DFT results

Cu2GaAlO4 [P2/m] (at 5 GPa) was studied in GGA-PBE, where its CBM effective mass equals 0.55 m_0.